{"formula": "W-decorated (112̄2)[11̄00] symmetric tilt grain boundary in hcp Ru", "case": "1.06 solute atoms/nm²", "xc": "r2SCAN", "remark": "this method missed its lab check", "minimum segregation energy over all sites, relative to the most stable bulk Ru site (negative if bound) [eV]": -0.16}